Simulation summary

Cu2O in Pn-3m by PBEsol0 → calculated band gap 2.84 eV [measured: band gap = 2.2 eV (direct)]
ordered Mg₀.₅Zn₀.₅O in #123 by GW (G0W0@PBE) → calculated band gap 3.36 eV [measured: Mg0.5Zn0.5O (alloy): band gap = 4.5 eV (film, metastable solid solution)]
CuPt-type In₀.₅Ga₀.₅As, +1.2% biaxial strain parallel to (0001) by PBE0 (remark: doubtful: the run may have ended in a false, metastable or unconverged electronic or spin state) → calculated band gap 1.04 eV [measured: In0.5Ga0.5As (alloy, F-43m): band gap = 0.72 eV (polycrystal, 300 K, direct, n = 5e16 to 2.5e18 cm-3, photoconductivity)]
ordered Zr₀.₅Hf₀.₅Se₂ in #115 by HSE06@PBE → calculated band gap 1.17 eV
palladium diphosphide in #15, using the NiP₂ cell parameters by PBE0 (remark: doubtful: the step to a band edge, which was taken from another method's bands, may not hold here) → calculated band gap 1.48 eV
GaInO3 in R3 by LDA → calculated band gap 1.62 eV [measured: GaInO3 (β-Ga2O3 type, C2/m): band gap = 3.3 eV (approximate)]
CuMgS₂ in #187 by PBE+D3 → calculated band gap 0.00 eV
Ag₄CO₆Si in #5 by LAK → calculated band gap 1.15 eV
CoPdRu₂ in #123, using the Fe₂CoPd cell parameters by LDA → calculated band gap 0.00 eV
PtRh₂Ru₃ in #156, (0001) biaxial strain, ε∥ = -3%, ε⊥ = 0 by PBE → calculated band gap 0.00 eV
dipotassium sodium hexafluoroaluminate in #225 by r2SCAN → calculated band gap 8.19 eV
Ga₅In₃Se₅Te₃ in #156, -3% biaxial strain parallel to (0001) by LDA → calculated band gap 0.00 eV